Calculated properties

Crystal  System  Theory  Remark  Result
Si(100)-(2×1), with one H on each dimer atom  etch step F2(g) → 2 F (together on a further Si), with the surface's Si-Si and Si-H parted, and Si-H formed (the first reaction of F2 near the Si-Si dimer bond of (*Si)2(*SiH)SiF), 1.18 nm² cell  r²SCAN+rVV10  this method missed its lab check on barriers; another bond may react more easily; the saddle may be that of another motion  intrinsic barrier from the adsorbed state 0.02 eV; energy of the transition state relative to the isolated reactants -0.12 eV; overall barrier (largest rise from any state to a later one) 0.02 eV
OH-functionalized amorphous SiO2 at 4.1 OH/nm²  etch step (*O)3SiF + HF(g) + iPrOH(g) → (*O)2SiF2 + *OH + CH3(CH(CH3)(OH))(g) (HF breaking the Si-O back bond, with iPrOH as the proton's relay), cleavage of the 1.61 Å bond of the Si initially coordinated by F at 1.58 Å and O at 1.60, 1.61 and 1.63 Å, cell area 1.45 nm²  HSE06-D3(BJ)//r²SCAN+rVV10 with a CCSD(T) cluster correction  r2SCAN+rVV10 missed its lab check on barriers; a higher saddle may lie on the way; one patch of a glass that a learned potential made; one site of one small amorphous model; the reference surface relaxed to a lower form; the surface is metastable, as it has a lower form  ΔE‡ relative to the adsorbed reactants 1.21 eV
H/Ge(111) at a coverage of one H on every top-layer Ge atom  etch step (*Ge)GeH(OH)2 → *GeH + Ge(OH)2(g) (Ge(OH)2 leaving), A_cell = 1.25 nm²  r²SCAN+rVV10  this method missed its lab check on barriers  energy barrier 1.87 eV; reverse activation energy relative to the adsorbed products 1.21 eV
β-Si3N4(0001) with 6.0 NH2 and 6.0 NH per nm²  etch step (*N)2(*NH)Si(NH2) + HCl(g) + H2O(g) → (*N)2(*NH)SiCl + H2O(g) + NH3(g) (HCl replacing NH2, with H2O as the proton's relay), 1.50 nm² cell  ωB97M-V//r²SCAN+rVV10 with a CCSD(T) cluster correction  r2SCAN+rVV10 missed its lab check on barriers; a higher saddle may lie on the way; the saddle covers only a later part of the step  intrinsic barrier from the adsorbed state 2.13 eV; energy of the transition state relative to the isolated reactants 0.60 eV